We ran GGA-PBEsol on the (010) surface of Sr2ZnNAs (P21/m) (4.0 Å film) and found that its computed smallest valence-to-conduction band gap at the same k-point is 0.905 eV.
When TiV2Mo (F-43m) is calculated with AM05, the mean density of states in a window of roughly ±0.4 eV centred on EF is 1.613 states/eV per atom.
When the (100) surface of AuAg4In (Cmmm) (8.2-Å-thick slab) is calculated with r2SCAN+D3(BJ)+SOC (remark: doubtful), the mean density of states in a window of roughly ±0.2 eV centred on EF is 0.306 states/eV per atom.
When Hf2ZrN2O3 (Amm2) is calculated with GGA-PBEsol, the mean atomic volume is 14 Å3/atom.
We ran vdW-DF3-opt1 on a neutral Zn-site vacancy (V_{Zn}) in WRu2Zn (Fm-3m) (32-atom simulation cell) and found that its mean density of states in a window of roughly ±0.4 eV centred on EF is 0.360 states/eV per atom.
We ran PET-OMat-S (machine-learned potential) on Fe3Co3Ni (I4mm) and found that its ΔEf is 0.0 eV per atom.
When neutral antisite W on the Te sublattice (W_{Te}) (site 6 of 7) in WV3SeTe7 (R3m) (36-atom simulation cell) is calculated with r2SCAN+rVV10, the mean density of states in a window of roughly ±0.4 eV centred on EF is 0.297 states/eV per atom, the spin polarisation of the electronic states near the Fermi level is 20.78 %, the cell spin magnetic moment is 7.459 Bohr magnetons and the largest single-site spin moment (m_max) is 1.293 Bohr magnetons.
We ran r²SCAN on the (110) surface of W3Cr (Fm-3m) (4.4-Å-thick slab) (remark: doubtful) and found that its mean density of states in a window of roughly ±0.2 eV centred on EF is 0.937 states/eV per atom.